Computed values

Formula; Symmetry; Case; Method; Remark; ΔEB(K 2p) relative to K_i (q = +1) [eV]
α-quartz SiO2; No. 154; potassium-carbon pair (K_i–C_Si), charge +1, atom: K with 8 O at 2.39 to 3.21 Å, 1 C at 2.95 Å and 3 Si at 3.02 to 3.05 Å, part of the defect; PBEsol ΔSCF on r²SCAN geometries; such values missed their lab check, which had only other elements; -0.14